Calculated properties

Calculations on a Zn atom (neighbours O at 1.94, 1.98 and 2.01 Å; H at 1.64 Å; nearest metal Zn at 2.90 Å; 1.64 Å from the defect) at an O vacancy holding one H (charge +1; as H on metal; the missing O was bonded to 2 In and 1 Zn; nearest metals Zn at 1.8 Å, In at 2.1 Å, Zn at 2.7 Å, In at 2.7 Å and Zn at 2.9 Å) in amorphous In-Zn oxide (In:Zn = 1:3) with r²SCAN ΔSCF (remark: not checked against measurements; a learned potential made the glass; includes a lasting rearrangement of the glass; without the cell's charged background, about 0.2 eV higher per unit of positive charge) yield a Zn 2p BE shift vs. mean Zn BE of the defect-free film of 0.16 eV.

Calculations on a Zn atom (neighbours O at 1.85, 1.93, 2.06 and 2.16 Å; nearest metal In at 2.98 Å; 2.73 Å from the defect) at interstitial H (charge +1; as a hydroxyl; nearest metals Zn at 2.6 Å, Zn at 2.6 Å, Zn at 2.7 Å, In at 2.9 Å and Ga at 3.1 Å) in amorphous InGaZnO4 (cooled at 270 K/ps) with r²SCAN ΔSCF (remark: not checked against measurements; a learned potential made the glass; without the cell's charged background, about 0.2 eV higher per unit of positive charge) yield a Zn 2p BE shift vs. mean Zn BE of the defect-free film of 0.23 eV.

With LAK ΔSCF on r²SCAN geometries, we obtain for a Zn atom (with a share of the trapped electrons; neighbours O at 1.91, 1.98 and 2.08 Å; nearest metal Zn at 2.61 Å; 4.59 Å from the defect) at interstitial H (charge -1; as a hydroxyl; nearest metals In at 2.5 Å, In at 2.6 Å, Zn at 2.6 Å, Zn at 2.8 Å and In at 2.9 Å) in non-crystalline In–Ga–Zn oxide with [In]:[Ga]:[Zn] = 1:1:2 (remark: not checked against measurements; a learned potential made the glass; metals trap two of the electrons, and in HSE06 such forms are almost never as stable as charge +1; without the cell's charged background, about 0.2 eV higher per unit of positive charge) a Zn 2p BE shift vs. mean Zn BE of the defect-free film of -0.30 eV.

With LAK ΔSCF on r²SCAN geometries, we obtain for a metal with a share of the trapped electrons at an O vacancy holding one H (charge -1; with two electrons trapped on metals) in amorphous oxide of Ga and Zn in the atomic ratio 1:5 (remark: not checked against measurements; a learned potential made the glass; without the cell's charged background, about 0.2 eV higher per unit of positive charge; some sites may ionize in a larger cell; most sites are probably less stable than at charge +1) a Zn 2p BE shift vs. the defect-free film's Zn mean (average of 9 Zn sites) of -0.02 eV, a lowest shift in Zn 2p core-electron binding energy (ΔCEBE) among 9 zinc sites, measured from the zinc mean in the defect-free film of -0.55 eV and a highest zinc 2p binding-energy shift among the 9 sites occupied by zinc, with that element's mean in the defect-free film taken as zero of 0.59 eV.

With HSE06 ΔSCF on r²SCAN geometries, we obtain for a Zn atom (with a share of the trapped electrons; neighbours O at 2.01, 2.02 and 2.04 Å; nearest metal Zn at 2.55 Å; 1.87 Å from the defect) at an O vacancy (charge 0; the missing O was bonded to 4 Zn; nearest metals Zn at 1.7 Å, Zn at 1.9 Å, Zn at 1.9 Å, Zn at 3.0 Å and In at 3.4 Å) in non-crystalline In–Ga–Zn oxide with [In]:[Ga]:[Zn] = 1:1:4 (remark: not checked against measurements; a learned potential made the glass) a Zn 2p BE shift vs. mean Zn BE of the defect-free film of -0.20 eV.